PBEsol predicts that the TiRuNiGa(110) surface (P4mm) (6.5 Å film) has a γ_surf of 1.88 J m-2.
PBEsol predicts that the chalcopyrite cadmium germanium diarsenide(110) surface (16.8 Å film) has a γ_surf of 0.58 J m-2.
PBEsol gives NaLaHfSnO6 (I-4) a V/N of 13.0 A^3/atom.
r2SCAN gives the ordered Zr1.5Ti0.5N(010) surface (Amm2) (15.4 Å film) a theoretical band-gap energy of 0.00 eV.
r2SCAN+rVV10 predicts that a neutral Ta vacancy in TaMoS4 (P-6m2) (24-atom cell) has a DOS within ~0.4 eV of EF of 0.275 states/eV per atom.
PBEsol predicts that a neutral Al vacancy (site 1 of 3) in WAl5 (P6322) (36-atom cell) has a DOS within ~0.4 eV of EF of 0.266 states/eV per atom.
r2SCAN gives a neutral Hf vacancy in rock-salt HfC (Fm-3m) (32-atom cell) a mean outward relaxation of the nearest neighbours around the defect of 0.104 Å and a maximum host-atom displacement of 0.104 Å.
PBEsol predicts that the (11-20) surface of NaMoO2 (R-3m) (4.2 Å film) has a mean nearest-neighbour distance of 2.107 Å, a film thickness (nucleus to nucleus) of 3.508 Å and a shortest interatomic distance of 1.998 Å.